hcp Pt (P63/mmc) by PBEsol -> mass per unit volume 21.43 g/cm^3, average distance from each atom to its closest neighbor 2.727 angstrom, lattice parameter a 2.727 angstrom, lattice parameter c 4.693 angstrom, average distance from the Pt site to its 12 nearest neighbors 2.777 angstrom; vs experiment: Pt (native platinum, Fm-3m): density 21.45 g/cm³
TaMoCo6 (P4/mmm) by MACE-MPA-0 (machine-learned potential) -> average volume per atom 11.9 Å³/atom
TaInSe₂ (P6̄m2) by PBEsol (remark: doubtful) -> intraband plasma energy for polarisation parallel to the c axis 2.915 eV, c-axis resistivity–mean free path product 32.42 10⁻¹⁶ Ω m²
Be₃MgO₄ (Amm2) by PBE -> directionally averaged hole effective mass (harmonic mean) 1.311 m_e
ZrSnSe₄, isolated sheet by PBEsol -> average distance from each atom to its closest neighbor 2.683 angstrom, distance between the outermost atomic planes 3.201 angstrom, lattice parameter a 3.699 angstrom, b-axis lattice constant 6.687 angstrom, average distance from the Zr site to its 6 nearest neighbors 2.683 angstrom
MgMnSc₂ (Pmm2), external pressure of 8 GPa by rSCAN -> magnetic moment per atom 0.49 μ_B/atom
Tl₂Ga₂P₂SbAs (Pmm2) by SevenNet-0 (machine-learned potential) (remark: doubtful: it relaxed to a cell whose proportions differ from the given one's by over 8%) -> bulk modulus 47 GPa
SnGeBi₄Te₈, isolated sheet by PBEsol -> directionally averaged hole effective mass (harmonic mean) 0.565 m_e
ThCr2Si2-type SrPd₂Sb₂ (I4/mmm), (001) in-plane biaxial strain of +1.5%, no out-of-plane cell relaxation by r2SCAN -> density of states within about 0.2 eV of the Fermi energy 0.364 states/eV per atom
SrMg₂FeH₈ (P3̄m1) by PET-OMat-S (machine-learned potential) -> average volume per atom 9.6 Å³/atom
WMoC2 (Pmm2) by PBEsol -> density of states within about 0.2 eV of the Fermi energy 0.187 states/eV per atom, Fermi-surface average of v_F 5.044 10⁵ m/s
W₂MoSi₆ (C222), +2% (001) biaxial strain by PBEsol -> average volume per atom 13.7 Å³/atom